Simulation summary

Ga₄NbZr (space group #26) | DFT (r2SCAN) | bulk modulus B: 126 GPa
AlCo₈ (space group #139) | DFT (r2SCAN) | average volume per atom: 11 Å^3/atom
Mo₂HfO₈ (space group #148) | DFT (r2SCAN) | shear modulus: 8 GPa | Young's modulus E: 20 GPa
Pd₂CsAs₂ (space group #12), (001) facet | DFT (r2SCAN) | surface energy per unit area: 0.3 J m⁻²
AlMn (space group #12) | DFT (r2SCAN) | highest magnetic moment on any atom: 3.29 Bohr magnetons | Js: 0.00 T | absolute DOS spin polarization at EF: 0.00 % | E(lowest non-FM order) − E(FM): -44 meV per magnetic atom [experimental value: AlMn (L1_0, P4/mmm): saturation magnetisation 0.704 T (298 K); AlMn (τ, P4/mmm): ordered moment 1.94 μB (for Mn)]
Li13InNb14O28 (space group P3) | DFT (r2SCAN) | magnetic moment per atom: 0.0 μB/atom
Ba3Ga3Ti2NbO14 (space group P321), ion: H, by: interstitial, directions: 1 | a learned potential (on structures that it relaxed and DFT didn't) | Em (H_i, lowest-barrier path, MLIP): 0.58 eV
Be₃CdS₄ (space group #121), P(S) center | r2SCAN+rVV10, against HSE06's band edges | acceptor CTL w.r.t. VBM: 1.58 eV | depth of the deepest CTL from the closest band edge: 1.58 eV | peak position of the acceptor luminescence band: 2.09 eV | defect capture barrier Eb (classical): 2.52 eV
Cs2MgSe2 (space group Ibam), (010) surface | r2SCAN+rVV10 | surface energy per unit area: 0.2 J m⁻²
Bi₂Se₃ (space group #15), (001) facet | r2SCAN+rVV10 | surface energy per unit area: 0.1 J m⁻²
BiLa₄As₃ (space group #139), (100) facet | DFT (r2SCAN) | NH₃ adsorption energy ΔE_ads in the molecular state from r2SCAN: -0.80 eV
Cu4Mg7InAl4Se16 (space group P-4) | DFT (r2SCAN) | average volume per atom: 24 Å^3/atom
V₂O₅ (space group #87) | r2SCAN+D4 | bulk modulus B: 49 GPa [experimental value: V2O5 (Pmmn): bulk modulus 50 GPa]
AlAuSi (space group #216) | DFT (r2SCAN) | formation energy from the elements: -0.1 eV/atom
Ti₂KO₂N (space group #164) | DFT (r2SCAN) | formation energy from the elements: -2.4 eV/atom
Nb₃ZrC₄ (space group #166), dilute limit of Cu doping | DFT (r2SCAN) | solution energy of Cu: 2.29 eV | heat of solution of copper at its solubility limit: 2.29 eV | change in supercell volume due to one Cu atom: 8.9 Å3 | change in heat of solution ΔH_sol on going from the elemental reference to saturation: 0.00 eV
Ta₂NaKO₆ (space group #160) | hybrid DFT (HSE06) | theoretical Eg (direct): 3.75 eV | theoretical band-gap energy (incl. SOC): 3.62 eV
HgCuW₄Ta₄ (space group #12) | DFT (r2SCAN) | theoretical band gap Eg: 0.0 eV
TaZnGa2 (space group Cmmm) | DFT-PBEsol | magnetic moment per atom: 0.0 μB/atom
NaSr₄GdYAlB₆O₁₈ (space group #1) | hybrid DFT (HSE06) | theoretical Eg (direct): 6.77 eV
KLa4Ti12Bi18 (space group C2/m) | r2SCAN+rVV10 (remark: the magnetic order is undecided) | magnetic moment per atom: 0.0 μB/atom
Sc2RuAl (space group Fm-3m), (331) surface | DFT (r2SCAN) | work function: 3.4 eV
Ni₂YbAs₂ (space group #129), (100) facet, NM calculation | DFT (r2SCAN) | surface energy per unit area: 0.9 J m⁻²
GaHg₄Cu₃ (space group #123) | DFT (r2SCAN) | magnetic moment per atom: 0.0 μB/atom